{"formula": "MgGeF6", "sg": "Fm-3m", "case": "holes", "xc": "r2SCAN + SOC", "Seebeck coefficient (1e+18 cm⁻³ doping, 900 K) [uV/K]": 894, "Seebeck coefficient (1e+19 cm⁻³ doping, 900 K) [uV/K]": 696, "Seebeck coefficient (1e+20 cm⁻³ doping, 900 K) [uV/K]": 498, "Seebeck coefficient (1e+21 cm⁻³ doping, 900 K) [uV/K]": 298}
{"formula": "LiSmCu₂P₂", "sg": "P3̄m1", "case": "n-type conduction", "xc": "r2SCAN + SOC", "remark": "The undoped crystal's own electrons and holes change the coefficient by 10 μV/K or more up to 10²⁰ per cm³ at 300 K, up to 10²¹ at 600 K and up to 10²¹ at 900 K, and the second set's often at heavier doping and lower temperature too. Those values hang on the overlap, and on giving electrons and holes the same relaxation time. r2SCAN can close a real gap. In the DFT code and without spin-orbit coupling, HSE06 gives these bands no gap", "Seebeck coefficient (1e+18 cm⁻³ doping, 900 K) [uV/K]": -5, "Seebeck coefficient (1e+19 cm⁻³ doping, 900 K) [uV/K]": -5, "Seebeck coefficient (1e+20 cm⁻³ doping, 900 K) [uV/K]": -9, "Seebeck coefficient (1e+21 cm⁻³ doping, 900 K) [uV/K]": -27}
{"formula": "MgHgSn₂As₄", "sg": "I4̄", "case": "n-type conduction", "xc": "HSE06 + SOC", "Seebeck coefficient (1e+18 cm⁻³ doping, 900 K) [uV/K]": -199, "Seebeck coefficient (1e+19 cm⁻³ doping, 900 K) [uV/K]": -112}
{"formula": "BiSb₃Te₃S₃", "sg": "Cm", "case": "hole carriers", "xc": "r2SCAN + SOC", "remark": "The undoped crystal's own electrons and holes change the coefficient by 10 μV/K or more up to 10¹⁸ per cm³ at 300 K, up to 10¹⁹ at 600 K and up to 10¹⁹ at 900 K, and the second set's often at heavier doping and lower temperature too. Those values, of which some even have their sign reversed, hang on the gap, and on giving electrons and holes the same relaxation time. r2SCAN usually makes a gap too narrow. HSE06 gives these bands a gap of 0.27 eV", "Seebeck coefficient (1e+18 cm⁻³ doping, 900 K) [uV/K]": -3, "Seebeck coefficient (1e+19 cm⁻³ doping, 900 K) [uV/K]": 129, "Seebeck coefficient (1e+20 cm⁻³ doping, 900 K) [uV/K]": 194, "Seebeck coefficient (1e+21 cm⁻³ doping, 900 K) [uV/K]": 90}
{"formula": "ErHCl", "sg": "R-3m", "case": "holes", "xc": "r2SCAN + SOC", "remark": "The undoped crystal's own electrons and holes change the coefficient by 10 μV/K or more up to 10²⁰ per cm³ at 300 K, up to 10²⁰ at 600 K and up to 10²¹ at 900 K, and the second set's often at heavier doping and lower temperature too. Those values, of which some even have their sign reversed, hang on the overlap, and on giving electrons and holes the same relaxation time. r2SCAN can close a real gap. In the DFT code and without spin-orbit coupling, HSE06 gives these bands no gap", "Seebeck coefficient (1e+18 cm⁻³ doping, 900 K) [uV/K]": -36, "Seebeck coefficient (1e+19 cm⁻³ doping, 900 K) [uV/K]": -36, "Seebeck coefficient (1e+20 cm⁻³ doping, 900 K) [uV/K]": -33, "Seebeck coefficient (1e+21 cm⁻³ doping, 900 K) [uV/K]": 11}
{"formula": "Nd2O2Te", "sg": "I4/mmm", "case": "holes", "xc": "HSE", "Seebeck coefficient (1e+18 cm⁻³ doping, 900 K) [uV/K]": 747, "Seebeck coefficient (1e+19 cm⁻³ doping, 900 K) [uV/K]": 549, "Seebeck coefficient (1e+20 cm⁻³ doping, 900 K) [uV/K]": 351, "Seebeck coefficient (1e+21 cm⁻³ doping, 900 K) [uV/K]": 161}
{"formula": "Ba₃MgSi₂O₈", "sg": "P3̄", "case": "n-type conduction", "xc": "r2SCAN + SOC", "Seebeck coefficient (1e+18 cm⁻³ doping, 900 K) [uV/K]": -712, "Seebeck coefficient (1e+19 cm⁻³ doping, 900 K) [uV/K]": -514, "Seebeck coefficient (1e+20 cm⁻³ doping, 900 K) [uV/K]": -316, "Seebeck coefficient (1e+21 cm⁻³ doping, 900 K) [uV/K]": -126}
{"formula": "Sr₂B₂O₅", "sg": "P2₁/c", "case": "hole carriers", "xc": "r2SCAN + SOC", "remark": "The holes are so heavy that they may hop rather than move in bands, which the calculation assumes", "Seebeck coefficient (1e+18 cm⁻³ doping, 900 K) [uV/K]": 788, "Seebeck coefficient (1e+19 cm⁻³ doping, 900 K) [uV/K]": 590, "Seebeck coefficient (1e+20 cm⁻³ doping, 900 K) [uV/K]": 392, "Seebeck coefficient (1e+21 cm⁻³ doping, 900 K) [uV/K]": 192}
{"formula": "Nb₂PdSe₂S₄", "sg": "C2/m", "case": "n-type conduction", "xc": "r2SCAN + SOC", "remark": "The undoped crystal's own electrons and holes change the coefficient by 10 μV/K or more up to 10²¹ per cm³ at 300 K, up to 10²¹ at 600 K and up to 10²¹ at 900 K, and the second set's often at heavier doping and lower temperature too. Those values hang on the overlap, and on giving electrons and holes the same relaxation time. r2SCAN can close a real gap", "Seebeck coefficient (1e+18 cm⁻³ doping, 900 K) [uV/K]": -17, "Seebeck coefficient (1e+19 cm⁻³ doping, 900 K) [uV/K]": -17, "Seebeck coefficient (1e+20 cm⁻³ doping, 900 K) [uV/K]": -16, "Seebeck coefficient (1e+21 cm⁻³ doping, 900 K) [uV/K]": -8}
{"formula": "hexagonal Y2O2S", "sg": "P-3m1", "case": "electrons", "xc": "HSE06 + SOC", "Seebeck coefficient (1e+18 cm⁻³ doping, 900 K) [uV/K]": -659, "Seebeck coefficient (1e+19 cm⁻³ doping, 900 K) [uV/K]": -461, "Seebeck coefficient (1e+20 cm⁻³ doping, 900 K) [uV/K]": -269, "Seebeck coefficient (1e+21 cm⁻³ doping, 900 K) [uV/K]": -116}
{"formula": "ordered Ga₀.₂₅Al₀.₇₅N", "sg": "Pmn2₁", "case": "hole carriers", "xc": "HSE06 + SOC", "Seebeck coefficient (1e+18 cm⁻³ doping, 900 K) [uV/K]": 767, "Seebeck coefficient (1e+19 cm⁻³ doping, 900 K) [uV/K]": 569, "Seebeck coefficient (1e+20 cm⁻³ doping, 900 K) [uV/K]": 374, "Seebeck coefficient (1e+21 cm⁻³ doping, 900 K) [uV/K]": 202}
{"formula": "Ga₂AlN₃", "sg": "Imm2", "case": "n-type conduction", "xc": "HSE06 + SOC", "Seebeck coefficient (1e+18 cm⁻³ doping, 900 K) [uV/K]": -455, "Seebeck coefficient (1e+19 cm⁻³ doping, 900 K) [uV/K]": -261, "Seebeck coefficient (1e+20 cm⁻³ doping, 900 K) [uV/K]": -101}